{"formula": "WMo2S3Se3", "sg": "P3m1", "xc": "MGGAC", "calculated max. energy gap near E_F [eV]": 0.850, "calculated occupied-unoccupied gap [eV]": 0.850}
{"formula": "monoclinic Ge2Lu2O7", "sg": "C2/m, No. 12", "xc": "HSE06 hybrid DFT", "calculated electronic band gap [eV]": 5.71}
{"formula": "HfZrAg", "sg": "I4mm", "case": "(110) surface, 11.3 Å film", "xc": "rev-vdW-DF2", "work function [eV]": 3.99}
{"formula": "trigonal MgS5Se3Zn7", "sg": "P3m1, No. 156", "case": "neutral S-on-Se antisite defect (SSe) (site 3 of 3), relative to the pure elements, supercell of 48 atoms", "xc": "r2SCAN meta-GGA", "E_f [eV]": -0.33}
{"formula": "tetragonal CoCuTi", "sg": "P4/nmm, No. 129", "case": "substitutional Pd impurity at the Cu site (PdCu), site fraction 1/8", "xc": "DFT (PBEsol)", "N(E) within ~0.4 eV of E_F [states/eV per atom]": 0.782, "near-E_F spin polarization [%]": -31.54, "net spin magnetization integrated over the cell [Bohr magnetons]": 5.62, "maximum local spin moment [Bohr magnetons]": 1.158}
{"formula": "cubic BPd2Pt6", "sg": "Fm-3m, No. 225", "case": "substitutional Al impurity at the Pt site (AlPt), site fraction 1/24", "xc": "HSE06 hybrid DFT", "remark": "doubtful: it includes the strain energy of another functional's geometry", "energy of substitution [eV]": -2.96}
{"formula": "trigonal BiCu2Sn", "sg": "P-3m1, No. 164", "xc": "MACE-MPA-0 (machine-learned potential)", "bulk modulus B_0 [GPa]": 64}
{"formula": "orthorhombic Cr2PdV", "sg": "Ama2, No. 40", "xc": "SevenNet-l3i5 (machine-learned potential)", "G_Hill [GPa]": 37.20, "VRH-averaged elastic modulus E [GPa]": 105.8, "maximum zone-centre phonon frequency ω_max of the modelled cell [1/cm]": 307.2, "energy relative to the composition-weighted average of Cr3Pd and V3Pd in their Pm-3n forms [meV per atom]": -67.61, "Poisson's ratio ν_H in the Hill approximation": 0.422, "polycrystalline longitudinal sound velocity [km s⁻¹]": 5.783}
{"formula": "monoclinic Cu2MgSSiTe3", "sg": "Cm, No. 8", "case": "substitutional Sb impurity at the Te site (SbTe) (site 1 of 2), site fraction 1/12", "xc": "HSE06 hybrid DFT", "remark": "doubtful: it includes the strain energy of another functional's geometry", "energy of substitution [eV]": 1.74}
{"formula": "(10-10) trigonal Al6La2Pd surface", "sg": "P-3m1, No. 164", "case": "5.2 Å thin film", "xc": "r2SCAN meta-GGA", "remark": "doubtful", "N(E) within ~0.2 eV of E_F [states/eV per atom]": 0.513}
{"formula": "orthorhombic Al2O3", "sg": "Pbcn, No. 60", "xc": "DSH", "calculated max. energy gap near E_F [eV]": 9.269, "calculated occupied-unoccupied gap [eV]": 9.269, "experimental value": "Al2O3 (α (corundum), R-3c): band gap 9.0 eV (approximate value)"}
{"formula": "SrSn2Te3", "sg": "Immm", "xc": "r2SCAN meta-GGA", "volume per atom [Å3/atom]": 34.4}